{"formula": "PrYbSe3", "sg": "Cmcm", "xc": "r2SCAN+rVV10", "total DOS at the Fermi energy calculated with SOC [per eV per atom]": 0.45}
{"formula": "LaCoPdGe2", "sg": "I-4m2", "xc": "HSE06", "calculated energy gap [eV]": 0.0}
{"formula": "C12H16F6N2O4V2", "sg": "P-1", "xc": "r2SCAN+rVV10", "24 component of the elastic stiffness tensor in Voigt notation [GPa]": 2.3, "25 component of the elastic stiffness tensor in Voigt notation [GPa]": 2.5, "26 component of the elastic stiffness tensor in Voigt notation [GPa]": 1.2, "34 component of the elastic stiffness tensor in Voigt notation [GPa]": -3.7, "35 component of the elastic stiffness tensor in Voigt notation [GPa]": -33.5, "36 component of the elastic stiffness tensor in Voigt notation [GPa]": 3.7}
{"formula": "Ba3Pt2Sn4", "sg": "C2/m", "xc": "r2SCAN", "L* value": 72, "redness (a*)": 1, "CIE b*": -1, "CIELAB chroma C*": 1}
{"formula": "Zr4Co3Rh", "sg": "Pm", "xc": "r2SCAN", "volume magnetization μ0M [T]": 0.012, "spin polarization at EF [%]": -3}
{"formula": "AcIClF", "sg": "R3m", "xc": "r2SCAN+rVV10", "energy above the ground-state hull [meV/atom]": 21, "cohesive energy per atom [eV/atom]": 5.01, "density [g/cm³]": 5.78, "SOC-corrected formation energy [eV/atom]": -3.129}
{"formula": "Hg3AsS4Cl", "sg": "P63mc", "xc": "r2SCAN shifted to the HSE06 gap", "calculated offset of the absorption onset above the band gap [eV]": 0.42, "direct absorption onset at α = 10 μm⁻¹ [eV]": 3.01, "absorption coefficient at 589 nm from direct transitions [per μm]": 0.00, "theoretical maximum power conversion efficiency of a 0.5 μm thick solar cell from direct absorption [%]": 6.6}
{"formula": "AgCu3Cr4O12", "sg": "Im-3", "xc": "r2SCAN+U", "avg. Bader vol. (Ag) [Å3]": 14.0, "avg. Bader vol. (Cu) [Å3]": 8.5, "avg. Bader vol. (Cr) [Å3]": 7.0, "avg. Bader vol. (O) [Å3]": 10.1}
{"formula": "Na3Bi2ScSe6", "sg": "C2/m", "xc": "r2SCAN+rVV10", "volume [Å^3/atom]": 25}
{"formula": "Sm2(C4O4)3·4H2O", "sg": "P21/c", "xc": "r2SCAN+rVV10", "remark": "4f levels left out", "energy above the ground-state hull [meV/atom]": 237, "density [g/cm³]": 3.06}
{"formula": "KCuHF6", "sg": "P1", "xc": "r2SCAN", "magnetization M [Bohr magnetons per atom]": 0.1}
{"formula": "Ti3Au4Sn4", "sg": "I-42m", "xc": "r2SCAN shifted to the HSE06 gap", "ordinary-ray index of refraction at a wavelength of 589 nm": 3.47, "refractive index along the c axis at 589 nm": 4.08}